1. MgInAlO₄ [No. 160], (112̄0) slab, 5.0 Å thick: PBE+D3(BJ) ionization potential 5.49 eV
2. AuCo₃Sn₄ [No. 10]: GGA-PBEsol formation energy -0.12 eV/atom
3. zinc-blende SiGe [F-43m], As substituting for Ge, 1 in 16: GGA-PBEsol substitution energy 0.58 eV
4. WCrSe₄ [No. 187], v_Cr× center, 24-site supercell: rev-vdW-DF2 (remark: doubtful: the moment doesn't fit the electron count, so bands are partly filled on this k-mesh) net spin moment of the cell 2.941 μB, largest spin moment on one atom 1.062 μB
5. SnGeSi [C2/m], (100) surface, 18.6 Å film, hydrogen-capped: r²SCAN ionization potential 4.47 eV
6. Al₂NP [No. 156], -2% biaxial strain in the (0001) plane, indexed on the ordered cell: GGA-PBEsol lattice constant a 3.390 Å, lattice constant c 5.840 Å
7. Si4N4SeO [Cm], neutral N interstitial, 30-atom cell, from the pure elements: PBE+D3(BJ) (remark: doubtful: it includes the strain energy of another functional's geometry) formation energy 3.87 eV
8. BiSb3Se2Te4 [Cm], sheet, 1 layer: RPBE+D3 (remark: doubtful) hole mass (harmonic mean over directions) 0.239 m_e
9. ZrPtSi₂ [No. 31], (100) slab, 4.1 Å thick: LDA (remark: doubtful: it includes the strain energy of another functional's geometry) surface energy 1.56 J/m2
10. GeSnO₄ [No. 65], (010) slab, 6.6 Å thick: GGA-PBEsol ionization potential 7.72 eV
11. hcp Pt [P63/mmc], Au substituting for Pt, 1 in 36: GGA-PBE (remark: doubtful) density of states within about 0.4 eV of the Fermi level 1.575 states/eV per atom
12. Cu₂STe [No. 99]: PBE+D3(BJ) lattice constant a 3.679 Å, lattice constant c 5.414 Å, density 6.498 g/cm³, mean distance to the nearest neighbour 2.374 Å, mean spacing of the layers 5.414 Å
13. MoZn7 [Fm-3m], Al substituting for Zn (next to 12 Zn), 1 in 28: GGA-PBEsol density of states within about 0.4 eV of the Fermi level 0.275 states/eV per atom
14. Ge₃Si₅ [No. 160]: GGA-PBEsol lattice constant a 3.909 Å, lattice constant c 38.29 Å
15. hexagonal NiSb, (112̄0) slab, 5.9 Å thick: GGA-PBEsol density of states within about 0.4 eV of the Fermi level 0.676 states/eV per atom
16. Sc₄PdPtCd₂Zn₄ [No. 8]: GGA-PBEsol mean distance from Pt to its 12 nearest neighbours 2.873 Å, mean distance from Pd to its 12 nearest neighbours 2.865 Å